{"formula": "RbBiTe2", "sg": "P63/mmc", "xc": "r2SCAN meta-GGA", "formation energy [eV/atom]": -0.7}
{"formula": "trigonal ordered Sn0.5Si0.5C", "sg": "P3m1", "xc": "PET-MAD-S 1.6 (machine-learned potential)", "formation energy [eV/atom]": 0.4}
{"formula": "monoclinic hafnium tin telluride (HfSn3Te8)", "sg": "P2/m", "xc": "vdW-DF", "remark": "doubtful: it includes the strain energy of another functional's geometry", "formation energy [eV/atom]": -0.2}
{"formula": "CoNi2Al2", "sg": "I4/mmm", "xc": "DFT (PBE)", "formation energy [eV/atom]": -0.5}
{"formula": "trigonal AsIn3P2", "sg": "P3m1", "xc": "PET-OMat-S (machine-learned potential)", "formation energy [eV/atom]": -0.2}
{"formula": "cubic Pd2AuBi intermetallic", "sg": "Fm-3m", "xc": "PET-MAD-S 1.6 (machine-learned potential)", "formation energy [eV/atom]": -0.2}
{"formula": "cubic TaRu3 intermetallic", "sg": "Pm-3m", "xc": "PET-OMat-S (machine-learned potential)", "formation energy [eV/atom]": -0.2}
{"formula": "GeSi4C5", "sg": "Cm", "xc": "DFT (PBE)", "remark": "doubtful: it includes the strain energy of another functional's geometry", "formation energy [eV/atom]": 0.4}
{"formula": "monoclinic hafnium tungsten titanium silicide (HfWTi2Si4)", "sg": "Pm", "xc": "DFT (PBE)", "remark": "doubtful: it includes the strain energy of another functional's geometry", "formation energy [eV/atom]": -0.6}
{"formula": "trigonal ordered Mg0.5Zn0.5O", "sg": "P3m1", "xc": "r2SCAN meta-GGA", "formation energy [eV/atom]": -2.3}
{"formula": "Zr2SiGe", "sg": "Pmmm", "xc": "DFT (PBE)", "formation energy [eV/atom]": -0.6}
{"formula": "alpha-quartz GeO2", "sg": "P3221", "xc": "DFT (PBE)", "formation energy [eV/atom]": -1.4, "observed": "formation enthalpy -557.82 kJ/mol (hexagonal, 298 K)"}
{"formula": "monoclinic S2Se6SnZr3", "sg": "Pm", "xc": "PET-MAD-S 1.6+D3(BJ) (machine-learned potential)", "formation energy [eV/atom]": -1.3}
{"formula": "monoclinic gold thallium chloride (AuTlCl4)", "sg": "C2/m", "xc": "PBE+D3(BJ)", "formation energy [eV/atom]": -0.5}
{"formula": "monoclinic Fe3Co2Ni intermetallic", "sg": "P2/m", "xc": "MACE-MPA-0 (machine-learned potential)", "formation energy [eV/atom]": 0.0}
{"formula": "tetragonal barium lithium aluminum oxide (Ba2LiAlO4)", "sg": "P4/mmm", "xc": "SevenNet-0 (machine-learned potential)", "formation energy [eV/atom]": -2.5}